First-principles data

At the r2SCAN level, AuInGa in P4/nmm shows a Vzz(Au) of 1.47 ×10²¹ V/m², an asymmetry parameter η of the Au EFG tensor of 0.00, a modulus of the gold nuclear quadrupole coupling e²Qq/h of 19.5 MHz and a highest ν_NQR(Au) of 9.73 MHz.
At the r2SCAN level, tetragonal CaY₃Pt₄ in I4/mmm, #139 shows a Vzz(Pt) of 1.66 ×10²¹ V/m² and an asymmetry parameter η of the Pt EFG tensor of 0.08.